First-principles data

Compound  Symmetry  Theory  Result
LaAgAl  P-62m  r²SCAN  5d orbital population per La atom (occupied states) 2.3; occupied La 5d band center relative to the Fermi level -2.05 eV; 4f orbital population per La atom (occupied states) 0.2; occupied La 4f band center relative to the Fermi level -1.63 eV; 4d orbital population per Ag atom (occupied states) 9.7; occupied Ag 4d band center relative to the Fermi level -5.55 eV
NdNpO2I2  P4mm  r²SCAN+rVV10  energy separation to the next valence band of the same spin 0.02 eV
Sc6PdBi2  P-62m  r²SCAN  second-order elastic constant C11 127 GPa; second-order elastic constant C12 47.6 GPa; second-order elastic constant C13 52.0 GPa; second-order elastic constant C33 99.9 GPa; second-order elastic constant C44 47.2 GPa
La2Ir4AlSi3  P-4m2  r²SCAN  density of states at the Fermi level with spin-orbit coupling 0.57 per eV per atom; cohesive energy per atom with spin-orbit coupling (SOC) 6.16 eV/atom
Y5ZrBi6  C2/m  r²SCAN+rVV10  occupied Bi 6p band center relative to the Fermi level -2.77 eV
Sc12Co6Ru  Im-3  r²SCAN  enthalpy of formation -0.14 eV/atom
ScTaMn4  R3m  r²SCAN  shortest Mn–Mn distance 2.46 angstrom; minimum scandium–manganese bond distance d_min 2.85 angstrom; minimum tantalum–manganese bond distance d_min 2.90 angstrom
BaAgIn3  Cmcm  r²SCAN  volume-normalised absorption cross-section of a small spherical particle in water over 400–700 nm 17 μm²/μm³; volume-normalised absorption cross-section of a small spherical particle in water over 700–1350 nm 6.3 μm²/μm³
Rb2Pu3O8(SeO3)2  P-1  r²SCAN+U  mean net atomic charge of Rb from Bader analysis 0.91 e; mean net atomic charge of Pu from Bader analysis 2.76 e; mean net atomic charge of Se from Bader analysis 2.06 e; mean net atomic charge of O from Bader analysis -1.02 e
La12AgAl3  P4/mmm  r²SCAN  interband contribution to ε2 at 0.5 eV 73; interband contribution to ε2 at 0.75 eV 52; interband contribution to ε2 at 1 eV 49; interband contribution to ε2 at 1.25 eV 41; interband contribution to ε2 at 1.5 eV 34; interband contribution to ε2 at 2 eV 27
KVMo2O8  C2/c  r²SCAN+U  electron m* at 3° relative to the c axis 2.8 m_e; electron effective mass me* along the b direction 4.2 m_e; electron eff. mass (3° off the (100) normal) 28 m_e
Co4Rh  I4/m  r²SCAN  d ln M/d ln V 0.41; bulk modulus (K) 210 GPa
Pt2AuZn3  P4/mmm  r²SCAN  5d orbital population per Pt atom (occupied states) 9.3; occupied Pt 5d band center relative to the Fermi level -3.58 eV; 5d orbital population per Au atom (occupied states) 9.8; occupied Au 5d band center relative to the Fermi level -5.24 eV; 3d orbital population per Zn atom (occupied states) 10; occupied Zn 3d band center relative to the Fermi level -7.69 eV
RbCaRuCl6  P312  r²SCAN+rVV10  net magnetization 0.00 μB per atom
MgFe2AsO4  C2/c  HSE  theoretical Eg 0.24 eV
Mg2Ni3Zn  R-3m  r²SCAN  mean net atomic charge of Mg from Bader analysis 1.58 e; mean net atomic charge of Ni from Bader analysis -0.93 e; mean net atomic charge of Zn from Bader analysis -0.36 e
Cd2PbSb2  P-3m1  HSE  theoretical Eg^dir 0.61 eV; theoretical band gap including spin-orbit coupling 0.14 eV; theoretical smallest same-k valence-to-conduction gap with SOC 0.24 eV
CoPtTe4  C2/m  r²SCAN+rVV10  mean atomic volume 23.8 A^3/atom
Ce2ZrSe5  Pnma  r²SCAN shifted to the HSE06 gap  refractive index along the a axis at 589 nm 3.30; RI at 589 nm (along b) 3.44; refractive index at 589 nm for light polarized along c 3.31
K2Zr(NH2)6  R-3c  HSE  theoretical Eg 4.63 eV
V2MoSiO6  P1  HSE  theoretical Eg^dir 1.93 eV
Ca5Mg4In4  I4/m  r²SCAN  minimum magnesium–indium bond distance d_min 2.95 angstrom; minimum calcium–indium bond distance d_min 3.29 angstrom
La6PtAg  I4/mmm  r²SCAN  mean net atomic charge of La from Bader analysis 0.54 e; mean net atomic charge of Pt from Bader analysis -1.98 e; mean net atomic charge of Ag from Bader analysis -1.28 e
SrAuNpTe3  Cmcm  r²SCAN+rVV10  hole effective mass along b 0.47 m_e; effective hole mass along the crystallographic c axis 1.1 m_e; hole effective mass along the a axis 1.2 m_e